| compound | system | theory | remark | minimum adsorbate–surface H–Ru distance [Å] | longest intra-adsorbate Si-H bond length [Å] | longest silicon-silicon bond length in the adsorbate [Å] |
|---|---|---|---|---|---|---|
| Si3H8 adsorbed on Ru/Si-terminated CsCl-type RuSi(110) precovered with 12.3 O per nm² | 0.97 nm² cell | rev-vdW-DF2 | the surface itself rearranges; the layer rearranges into a lower form than its reference; an adsorbed state may be short-lived; it may split as it lands; the layer has a lower arrangement that the search missed; the search may have missed a lower arrangement of the layer; may include a further rebuilding of the surface | 1.98 | 1.57 | 2.36 |